{"formula": "pair of bare W(110) and, as its reference, amorphous SiO2 with 4.1 OH/nm²", "case": "initial uptake of (diisopropylamino)silane after the inhibitor aniline (100 Pa; a layer with a one-molecule gap in each cell wherever it stays), precursor at 10 Pa", "xc": "transition-state theory on rev-vdW-DF2//r2SCAN+rVV10 (no better than guessing on published processes)", "remark": "this method missed its lab check on sticking probabilities; first steps on ideal surfaces, not a film's selectivity; one patch of a glass that a learned potential made; the reference surface relaxed to a lower form; the slab has a lower form; this approach missed its lab check on selectivity; uptake on W(110) may be too high", "log10 of the uptake rate ratio of W(110) to SiO2 at 150 °C": 0.1, "log10 of the uptake rate ratio of W(110) to SiO2 at 250 °C": 1.0, "log10 of the uptake rate ratio of W(110) to SiO2 at 350 °C": 1.9}